Calculated properties

Compound & Symmetry & System & Method & Remark & ΔE_sub [eV] \\
\hline
Rh5GaS8 & F222, No. 22 & substitutional Se on the S site (next to 1 Ga and 3 Rh), 1 of 16 replaced & DFT-r2SCAN & - & 0.38 \\
Mo6BiSe8 & R-3, No. 148 & substitutional P on the Se site (4-fold site), 1 of 16 replaced & DFT-HSE06 & doubtful: it includes the strain energy of another functional's geometry & 0.77 \\
CaCu2O3 & Pmmn, No. 59 & substitutional N on the O site (4-fold site), 1 of 24 replaced & DFT-HSE06 & doubtful: the cells may differ in a second way, such as a distortion that only some of them made, so their differences needn't come from the stated change & 3.57 \\
BaIrNiCu & R3m, No. 160 & substitutional Ag on the Ir site, 1 of 8 replaced & DFT (LDA) & doubtful: it includes the strain energy of another functional's geometry & 0.19 \\
Mg2Pd9In & P4/mmm, No. 123 & substitutional Ag on the In site, 1 of 4 replaced & DFT-r2SCAN & - & 1.63 \\
indium phosphide & - & substitutional Bi on the In site, 1 of 16 replaced & BLYP & doubtful: it includes the strain energy of another functional's geometry & 1.55 \\
CaNi4AsP2 & P4/mmm, No. 123 & substitutional Sb on the P site, 1 of 8 replaced & r2SCAN+SOC & - & 1.20 \\
Si4GeSn3 & Pmm2, No. 25 & substitutional Co on the Si site (site 3 of 3), 1 of 16 replaced & MACE-MPA-0 (machine-learned potential) & - & 0.56 \\
LaLuSc2O6 & Imm2, No. 44 & substitutional Cl on the O site (site 3 of 3), 1 of 18 replaced & MACE-MPA-0+D3(BJ) (machine-learned potential) & - & 2.89 \\
Hf4SeS & P-6m2 & Mo substituting for Hf (3-fold site), 1 in 16 & r2SCAN+SOC & - & 2.28 \\
zinc silicate-V & Imma, No. 74 & substitutional Au on the Si site, 1 of 4 replaced & r2SCAN+rVV10 & doubtful: it includes the strain energy of another functional's geometry & 11.43 \\
antiperovskite Sm3AlC & - & substitutional Si on the Al site, 1 of 8 replaced & DFT-HSE06 & - & -0.63 \\